DFT results

According to rVV10, monoclinic C<sub>5</sub>H<sub>5</sub>Cl<sub>3</sub>Ti (P2<sub>1</sub>/m, #11) (0.5 GPa) has a hole conductivity effective mass (directional harmonic mean) of 3.185 m_e. According to SCAN, orthorhombic BiAgRbCs (Amm2, #38) has a calculated VBM–CBM gap of 0.86 eV. At the HISS level, tetragonal Pt<sub>4</sub>MgCa<sub>2</sub>Ge<sub>3</sub> (P-4m2, #115) shows a D(E) averaged from about 0.2 eV below to about 0.2 eV above E<sub>F</sub> of 0.438 states/eV per atom. According to DFT-r2SCAN, rhombohedral NiMgC<sub>2</sub>O<sub>6</sub> (R-3, #148) has an E<sub>form</sub> of -1.84 eV per atom. According to r²SCANh, triclinic C<sub>26</sub>H<sub>12</sub>F<sub>6</sub>N<sub>2</sub>S<sub>4</sub> (P-1, #2) has a calculated E<sub>g</sub>^dir of 2.075 eV. At the DFT-PBEsol level, monoclinic BaGeAs<sub>2</sub>O<sub>8</sub> (C2/m, #12) shows an E<sub>form</sub> of -1.74 eV per atom. At the SevenNet-l3i5 (machine-learned potential) level, tetragonal ordered MnAl<sub>0.5</sub>Ga<sub>0.5</sub> (P4/mmm, #123) shows a bulk modulus K of 122 GPa. At the SevenNet-0 (machine-learned potential) level, Mn5Fe (Amm2) shows a Hill shear modulus of 65.95 GPa, a Hill-averaged Young's modulus of 182.4 GPa, a Hill-averaged Poisson ratio of 0.383, a longitudinal acoustic velocity (polycrystalline average) of 6.393 km/s, a transverse acoustic velocity v<sub>T</sub> in polycrystalline form of 2.787 km/s and a θ<sub>D</sub> from elastic constants of 424.3 K. At the DFT-PBEsol level, monoclinic C<sub>3</sub>H<sub>9</sub>Br<sub>2</sub>IO (C2/c, #15) shows a V/N of 14.3 Å³/atom. According to DFT-HSE06, trigonal NiPt<sub>2</sub>Zr<sub>3</sub>Ge<sub>3</sub> (P3m1, #156) (under biaxial strain of -1% in the (11-20) plane) has a calculated VBM–CBM gap of 1.13 eV. According to DFT-r2SCAN, tetragonal ZnZrMg (P4/nmm, #129) (with the lattice vectors of MgZrAg) has a bulk modulus K of 55 GPa. According to r²SCAN+rVV10, rhombohedral CoMn<sub>3</sub>V<sub>2</sub>Si<sub>2</sub> (R3m, #160) (remark: doubtful: the average over energy may be far from the value at the Fermi level itself, and can even change the other way) has a D(E) averaged from about 0.2 eV below to about 0.2 eV above E<sub>F</sub> of 0.166 states/eV per atom.